{"compound": "NaPb2S3", "space_group": "Immm", "method": "DFT (r2SCAN)", "density [g/cm³]": 6.08, "energy above competing phases [meV/atom]": 27, "cohesive energy [eV/atom]": 3.35, "states at Fermi level [per eV per atom]": 0.43}
{"compound": "Pb₃GeTe₄ (210) surface", "space_group": "Pm-3m", "method": "r2SCAN+rVV10", "remark": "perhaps lowered by a distortion", "surface energy [J/m2]": 0.35}
{"compound": "Li₂Sc(HPO₄)(PO₄)", "space_group": "P2₁", "method": "DFT (r2SCAN)", "bulk modulus [GPa]": 92}
{"compound": "Ag₃TiTe₄", "space_group": "P-43m", "method": "PBEsol+DMFT at 600 K with a fixed double counting, paramagnetic", "paramagnet's gap by DMFT [eV]": 0.0, "mass enhancement by DMFT": 1.03, "electronic heat capacity coefficient γ by DMFT, per formula unit [mJ/(mol K²)]": 24.3, "largest instantaneous local moment along one axis by DMFT [μB]": 1.61, "paramagnet's largest lasting local moment along one axis by DMFT [μB]": 0.10}
{"compound": "Ho₃Fe₄Ge₄", "space_group": "Immm", "method": "DFT (r2SCAN)", "remark": "4f moments left out", "magnetic moment [μB/atom]": 0.00}
{"compound": "Al₂SiS (101) surface", "space_group": "I-42d", "method": "r2SCAN+rVV10", "surface energy [J/m2]": 1.03}
{"compound": "NiAlW2O8", "space_group": "P1", "method": "r2SCAN+U", "density [g/cm³]": 7.79, "energy above competing phases [meV/atom]": 48}
{"compound": "AgCdAlTe₃", "space_group": "Cm", "method": "derived from the RPA on the volume (on r2SCAN's orbitals)", "density by the RPA [g/cm³]": 5.47}